Calculated properties

Crystal	Space group	Case	Functional	Remark	Surface formation energy [J m⁻²]
monoclinic Mn2RhS8Ti2 (20-1)	C2/m	-	r²SCAN	-	0.54
orthorhombic Sn2Y (041)	Cmcm	-	PBEsol	-	1.06
InGa3O6	Cm	(10-1) surface	r²SCAN	-	0.75
SnTe2	P-3m1	(0001) surface	r2SCAN+rVV10	-	0.19
triclinic Hg7In32Se24Tc (100)	P1	-	r2SCAN+rVV10	-	0.44
orthorhombic Al5Hf2Ni3 (131)	Cmc21	spin-unpolarized	r²SCAN	-	2.12
monoclinic HfMo2Nb6 (20-1)	C2/m	-	r²SCAN	-	2.42
tetragonal Bi2CaZn (101)	I4/mmm	-	r²SCAN	perhaps lowered by a distortion	0.40
gamma′-trinickel aluminide (100)	-	-	r²SCAN	-	2.46
SrCaZn2	Pmc21	(011) surface	r²SCAN	-	0.58
tetragonal AgBiOS (113)	P4/nmm	-	r2SCAN+rVV10	-	0.79
Mg2PdCd2	I4/mmm	(001) surface	r²SCAN	-	0.81
trigonal CoGa15O48Si16 (10-10)	P31m	-	r²SCAN	-	1.38
cubic AsNi7Si16 (331)	Fm-3m	spin-unpolarized	r²SCAN	-	0.89
cubic Ga5O8Zn (100)	F-43m	-	r²SCAN	perhaps lowered by a distortion	0.45
hexagonal AsNaSr (10-10)	P-62m	-	r²SCAN	-	0.75
triclinic Li4Ni3O16Ti5 (001)	P1	-	r2SCAN+U+rVV10	may be polar	1.17
Ca3Tl2Ge3	Pnma	(100) surface	r²SCAN	-	0.62
orthorhombic Cu3PdZr4 (001)	Pmm2	-	r²SCAN	-	1.53
rhombohedral GaInO2 (10-11)	R32	-	r²SCAN	-	0.53
trigonal Bi4Se7Si (0001)	P-3m1	-	r2SCAN+D4	-	0.13
fluorite-type PtSn2 (331)	-	-	LDA	-	0.81
Y2Rh3Al	R-3m	(20-25) surface	r2SCAN+rVV10	-	1.92
tetragonal Ge4In2Ir4Sr (100)	I-42m	-	r²SCAN	may be polar	1.42